{"formula": "gaseous LaCl2(NEt2)", "case": "name: dichloro(diethylamido)lanthanum", "xc": "binary-encounter-Bethe (BEB) theory on Hartree-Fock orbitals with an ωB97M-V threshold", "remark": "not checked against measurements", "total electron ionization cross section at 70 eV [Å²]": 24.0, "total electron ionization cross section at 100 eV [Å²]": 23.2, "total electron ionization cross section at 200 eV [Å²]": 18.2, "total electron ionization cross section at 500 eV [Å²]": 10.6, "total electron ionization cross section at 1000 eV [Å²]": 6.38}
{"formula": "SiC", "sg": "P63mc", "case": "interstitial Ni at the C core of the basal 90° Shockley partial, 4H polytype, Burgers vector 1/3⟨1-100⟩, line along ⟨11-20⟩, glide plane (0001), core structure: glide set, with the single-period reconstruction, one defect per 12.3 Å of line", "xc": "r2SCAN meta-GGA", "remark": "not checked against measurements", "(+1/0) transition level above the bulk valence band maximum for the defect in bulk material [eV]": 0.23}
{"formula": "beta-N4Si3", "sg": "P63/m, hexagonal", "case": "complex of a substitutional phosphorus impurity at the silicon site and a vacancy on the nitrogen sublattice, on the N site with 3 Si neighbours at a mean 1.74 Å, net spin 1 μB at charge -1 and 0 μB at charge -2", "xc": "HSE06 + one-dimensional multiphonon theory", "remark": "one charge is never the lowest (negative U); the carrier changes its orbital on the way; such values missed their lab check badly, and real capture can be far faster", "direct MPE electron capture cross section at room temperature (initial charge -1) [cm²]": 9.7e-17, "direct MPE electron capture cross section at 150 K (initial charge -1) [cm²]": 1.5e-17, "direct MPE electron capture cross section at 450 K (initial charge -1) [cm²]": 2.3e-16, "Cn (300 K, direct multiphonon capture, defect charge q = -1 before capture) [cm³/s]": 1.3e-09, "Eσ for electron capture near 300 K, initial charge state q = -1 [eV]": 0.06}
{"formula": "homogeneous gas-phase protolytic reaction between SiH2Cl2 and PH3 producing PH2SiHCl2 and H2", "xc": "CCSD(T)//ωB97X-D3(BJ)", "ΔH of reaction at 298 K [kJ mol⁻¹]": -8.5}
{"formula": "zinc-blende-type Al0.75Sc0.25N alloyed with Zn and Ti at cation fractions of 8.33% and 8.33%, respectively", "case": "stress-free, one quasi-random Al28Sc12Ti4Zn4N48 cell", "xc": "r2SCAN meta-GGA", "remark": "not checked against measurements", "lattice constant a [Å]": 4.532}
{"formula": "non-crystalline In–Ga–Zn oxide with [In]:[Ga]:[Zn] = 2:1:1", "case": "O atom (neighbours In at 2.03 Å (which has 5 O), In at 2.10 Å (6 O), In at 2.12 Å (6 O)), defect-free, quenched sample 6, 1 eV broadening, energy scale calibrated to ZnO's measured peak", "xc": "LAK with a full core hole on r2SCAN geometries", "remark": "such values missed their lab check; a learned potential made the glass", "O K-edge absorption threshold (taken at a cross-section of 0.25 Mb) [eV]": 531.39, "O K-edge XAS centroid (528–548 eV) [eV]": 538.42, "O K-edge XANES peak energy (peak 1 of 3) [eV]": 533.6, "absorption peak position E_peak at the O K edge (peak 2 of 3) [eV]": 538.7, "oxygen K-edge NEXAFS peak position (3rd peak out of 3) [eV]": 545.1}
{"formula": "pre-reaction complex of the gas-phase protolysis Ti(CH3O)Cl3 + CH3OH → Ti(CH3O)2Cl2 + HCl", "case": "singlet", "xc": "ωB97X-D3(BJ)", "H-Cl internuclear distance for the bond formed in going from reactants to products [Å]": 2.55, "MBO of the H–Cl bond that forms in the reaction": 0.03}
{"formula": "hexagonal wurtzite Zn0.67Mg0.33O with 4.17% anion-site Se doping", "case": "stress-free, one quasi-random Zn32Mg16O46Se2 cell, uniform polarization reversal through the layered hexagonal structure", "xc": "r2SCAN+rVV10", "remark": "not checked against measurements", "transition-state energy for polarization switching, relative to the initial polar state [meV per formula unit]": 77.5, "energy of the switched state relative to the initial state, with the dopant sites unchanged [meV per formula unit]": 8.6, "c-axis spontaneous polarization, half the polarization change on switching [μC/cm²]": 79.7}
{"formula": "AuSn", "sg": "P63/mmc, hexagonal", "case": "NiAs-type structure, in shear on (10-10) along [-12-10], other stresses relaxed", "xc": "r2SCAN meta-GGA", "remark": "past the first instability in r2SCAN", "effective elastic constant of the slowest sound wave at shear strain γ = 31.5% [GPa]": 1.1}
{"formula": "monoclinic HfO2", "sg": "P21/c, monoclinic", "case": "complex of a substitutional nitrogen impurity at the oxygen site and a vacancy on the oxygen sublattice, on the O site with 4 Hf neighbours at a mean 2.20 Å and the O site with 4 Hf neighbours at a mean 2.20 Å, net spin 1 μB at charge 0 and 0 μB at charge -1, in a metastable form at charge 0", "xc": "DD-r2SCAN", "remark": "such values missed their lab check", "spectral width of the emission at T = 0 K (e⁻ capture, initial q = 0) [eV]": 0.48}
{"formula": "NbI5/NbSi2(10-12) (Si termination, N(CH3)2 precoverage 3.3 nm⁻²)", "case": "1.53 nm² cell", "xc": "rev-vdW-DF2", "remark": "this method missed its lab check on clean surfaces; an adsorbed state may be short-lived; it may split as it lands; the search may have missed a lower arrangement of the layer", "ΔE_ads relative to the clean surface (positive = weaker adsorption) [eV]": 0.87}
{"formula": "In2O3 in the amorphous phase", "case": "In atom (bonded to 6 O at 2.12 to 2.33 Å), defect-free, quenched sample 7", "xc": "LAK on r2SCAN geometries", "remark": "such values missed their lab check, which had only other elements; a learned potential made the glass", "C_Q(¹¹⁵In) [MHz]": -231}
{"formula": "(110) face of bare tungsten", "case": "ordered monolayer of the carboxylic acid C13H23F3O2 (R-COOH → RCOO* + ½ H2, R = 12,12,12-trifluorododecyl), 4.04 molecules per nm², 2 per cell", "xc": "r2SCAN+rVV10 on rev-vdW-DF2 geometries", "remark": "not checked against measurements", "WF of the uncoated surface [eV]": 5.02}
{"formula": "gaseous RuMeF", "case": "name: fluoro(methyl)ruthenium", "xc": "G0W0@ωB97X-D3(BJ)//ωB97X-D3(BJ)", "remark": "not checked against measurements", "ionization energy of occupied level 1, counted from the highest, degenerate levels grouped [eV]": 9.1, "ionization energy of occupied level 2, counted from the highest, degenerate levels grouped [eV]": 9.6, "ionization energy of occupied level 3, counted from the highest, degenerate levels grouped [eV]": 10.3, "ionization energy of occupied level 4, counted from the highest, degenerate levels grouped [eV]": 10.8, "ionization energy of occupied level 5, counted from the highest, degenerate levels grouped [eV]": 11.2, "ionization energy of occupied level 6, counted from the highest, degenerate levels grouped [eV]": 11.6}
{"formula": "non-crystalline In–Ga–Zn oxide with [In]:[Ga]:[Zn] = 3:1:1", "case": "In atom (bonded to 5 O; 2.69 Å from the defect) at an O vacancy holding two H (charge +2; as one H on metal and a hydroxyl; the missing O was bonded to 2 In and 1 Ga; nearest metals Ga at 1.7 Å, In at 2.3 Å, In at 2.9 Å, In at 3.3 Å and Zn at 3.4 Å)", "xc": "HSE06 on r2SCAN geometries", "remark": "such values missed their lab check, which had only other elements; a learned potential made the glass; includes a lasting rearrangement of the glass", "C_Q(¹¹⁵In) [MHz]": -119}
{"formula": "Cl_O in amorphous In-Ga-Zn-O (In:Ga:Zn = 1:4:1)", "case": "at an O site originally bonded to Ga at 1.91 Å, Zn at 1.92 Å, In at 2.44 Å", "xc": "r2SCAN meta-GGA", "remark": "a learned potential made the glass; not checked against measurements; one site in one model", "Fermi level, counted upwards from the conduction band minimum, at which the ion takes two electrons and parts into a neutral O vacancy and a distant ion (charge +1) [eV]": 0.86}
{"formula": "*Mo(NH2)Br4 + *H → *Mo(NH2)Br3 + *HBr over Mo/N-terminated β-phase Mo2N(001)", "xc": "RPBE//rev-vdW-DF2", "remark": "this method puts whole depositions too far uphill", "reaction energy with each species adsorbed separately [eV]": 1.28}
{"formula": "amorphous H12Si108 (a-Si:H, 10 at.% H)", "case": "reaction Si-Si + HBr → Si-Br + H-Si of one molecule with one Si-Si bond, at one 2.43 Å bond picked for a low transition state, with the attacked Si bonded to 4 Si, and the leaving Si to 4 Si at angles of 94°, 104° and 126° to the bond", "xc": "PBE0-D3(BJ) on r2SCAN+rVV10 geometries", "remark": "the same calculation in r2SCAN+rVV10 missed its lab check on reaction energies; a learned potential made the glass; other bonds change too; some cells of the glass have a lower form", "energy of the product minus that of the free molecule plus the empty glass [eV]": -0.58}
{"formula": "the gas-phase dissociative electron attachment e⁻ + Pt(CO)2(py) → Pt(CO)2⁻ + pyridine", "case": "py: pyridine", "xc": "ωB97M-V//ωB97X-D3(BJ)", "remark": "not checked against measurements", "thermodynamic energy threshold E_thr at 0 K [eV]": -0.26}
{"formula": "non-crystalline In–Ga–Zn oxide with [In]:[Ga]:[Zn] = 4:2:3", "case": "In atom (bonded to 6 O; 3.96 Å from the defect) at an O vacancy with one H 3.5 Å away (charge -1; as H on metal; the missing O was bonded to 3 In and 1 Zn; the metals nearest to the vacant site are In at 1.9 Å, In at 2.2 Å, In at 2.2 Å, In at 2.4 Å and Zn at 2.9 Å)", "xc": "HSE06 on r2SCAN geometries", "remark": "such values missed their lab check, which had only other elements; a learned potential made the glass; it may ionize in a larger cell; metals trap two of the electrons, and in HSE06 such forms are almost never as stable as charge +1", "C_Q(¹¹⁵In) [MHz]": 232}
{"formula": "elementary step CHCHCHCHCHO* + O* → CHCHCHCHCO* + OH* on Pt(111)", "xc": "harmonic transition-state theory on RPBE//rev-vdW-DF2", "log10 of the forward rate coefficient in s⁻¹ per surface site at 200 °C, for unit coverages of the reactants": 1.3, "log10 of the forward rate coefficient in s⁻¹ per surface site at 300 °C, for unit coverages of the reactants": 3.3, "log10 of the forward rate coefficient in s⁻¹ per surface site at 400 °C, for unit coverages of the reactants": 4.8, "300 °C reverse rate constant per site at unit coverages, log10(k/s⁻¹)": -0.7}
{"formula": "gaseous NbOCl3", "case": "name: trichlorooxoniobium", "xc": "binary-encounter-Bethe (BEB) theory on G0W0 levels//ωB97X-D3(BJ)", "remark": "not checked against measurements", "total electron ionization cross section at 15 eV [Å²]": 1.48, "total electron ionization cross section at 20 eV [Å²]": 5.23, "total electron ionization cross section at 30 eV [Å²]": 10.2, "total electron ionization cross section at 50 eV [Å²]": 14.2, "total electron ionization cross section at 70 eV [Å²]": 15.2, "total electron ionization cross section at 100 eV [Å²]": 14.8}
{"formula": "ordered In0.75Al0.25As", "sg": "P-43m, cubic", "case": "substitutional beryllium impurity at the indium site, an ordered alloy, with the pure elements as reservoirs", "xc": "rev-vdW-DF2 with HSE06 band edges", "remark": "not checked against measurements", "defect formation energy E^f for a mid-gap Fermi level [eV]": 0.21, "energetically most favorable charge state, Fermi level halfway between VBM and CBM [e]": -1}
{"formula": "BN", "sg": "F-43m, cubic", "case": "complex of a substitutional oxygen impurity at the nitrogen site and a vacancy on the boron sublattice, charge -1, spin 1/2, about Cs symmetry, nucleus: N with 4 B at 1.56 to 1.59 Å, 2.44 Å from the atom with the most spin, mean of 2 alike", "xc": "r2SCAN on HSE06 geometries", "remark": "in a test radical the isotropic part was over 25% off the all-electron value", "¹⁴N isotropic hyperfine coupling constant [MHz]": 7.99, "nitrogen-14 anisotropic hyperfine parameter (A∥ − a)/2 [MHz]": 2.51}
{"formula": "gaseous C2F5CH2OH", "case": "name: 2,2,3,3,3-pentafluoro-1-propanol", "xc": "binary-encounter-Bethe (BEB) theory on G0W0 levels//ωB97X-D3(BJ)", "remark": "not checked against measurements", "position of the maximum in the electron ionisation cross-section [eV]": 110}
{"formula": "slab model of the orthorhombic Pca21 HfO2 (100) surface (free-standing, 6 cation layers)", "case": "polar axis c, 1×2 cell, bare, doped with 2 Lu for Hf and 1 O vacancy per 51 Å² cell, dopants in the second cation layer", "xc": "r2SCAN+rVV10", "remark": "not checked against measurements; the k-mesh can miss a band edge; 4f levels left out", "ionisation potential of the dopant-side surface [eV]": 7.26, "E_vac − E_VBM at the far surface [eV]": 7.67, "dopant-side electron affinity [eV]": 3.28, "depth of the conduction band minimum below the vacuum level of the far face [eV]": 3.69, "computed energy band gap (counting any surface states) [eV]": 3.98}
{"formula": "SiH2Cl2 adsorbed on bare GaSb(110)", "case": "coverage 0.63 per nm², reacted: split into SiH2Cl (on Sb) and Cl (on Ga), 1 Si-Cl bond opened", "xc": "HSE06-D3//r2SCAN+rVV10", "remark": "the same calculation in r2SCAN+rVV10 missed its lab check; other products may be lower", "reactive adsorption energy from the gas (negative if exothermic) [eV]": -1.22}
{"formula": "single Zr atom on S-deficient freestanding monolayer 1T-SnS2, one S atom removed from the top surface", "case": "at its deepest site", "xc": "r2SCAN+rVV10", "remark": "a lower state that displaces an atom of the sheet isn't counted", "vertical displacement from the sheet midplane, upward positive [Å]": -1.50, "atoms-in-molecules (AIM) charge on Zr [e]": 1.80, "minimum Zr–Sn separation [Å]": 2.85}
{"formula": "bixbyite-type Y2O3(111) prefluorinated with 3.1 F/nm² in bridge sites, after uptake of 1.0 HF/nm²", "case": "removal of one surface atom as H2O(g), 1.94 nm² cell", "xc": "rev-vdW-DF2//r2SCAN+rVV10", "remark": "not checked against measurements; an upper bound", "removal energy of the most easily removed site found, with surface species providing any ligands [eV]": 4.01}
{"formula": "non-crystalline In–Ga–Zn oxide with [In]:[Ga]:[Zn] = 5:1:3", "case": "O atom (bonded to 2 In and 2 Zn; 3.25 Å from the defect) at an O vacancy holding one H (charge +1; as H on metal; the missing O was bonded to 1 In, 1 Ga and 1 Zn; nearest metals Ga at 1.7 Å, Zn at 1.8 Å, In at 2.3 Å, Zn at 3.4 Å and In at 3.5 Å)", "xc": "LAK on r2SCAN geometries", "remark": "such values missed their lab check; a learned potential made the glass", "¹⁷O quadrupolar coupling constant C_Q [MHz]": -1.42}
{"formula": "beta-Ga2O3", "case": "substitutional mercury impurity at the gallium site, charge +1, spin 1, on the Ga site with 6 O at a mean 2.00 Å, about Cs symmetry, nucleus: O with 3 Ga at 1.89 to 2.08 Å and 1 Hg at 2.20 Å, 2.2 Å from the atom with the most spin, mean of 2 alike", "xc": "HSE06 hybrid DFT", "PAW-sphere p spin population of the atom [electrons]": 0.172}
{"formula": "monoclinic O2Zr", "sg": "P21/c, monoclinic", "case": "substitutional tungsten impurity at the zirconium site, charge -1, spin 3/2, about C1 symmetry, nucleus: W with 6 O at 2.03 to 2.23 Å, part of the defect and with the most spin", "xc": "DD-PBE0 on HSE06 geometries", "remark": "transition-metal guests' couplings missed their lab check; much of the isotropic part may be the PAW potential's error; the PAW potential made test molecules' isotropic parts too large; the orbital term is left out, and may be large; the isotropic part lacks core polarization", "tungsten-183 isotropic HFCC [MHz]": -176}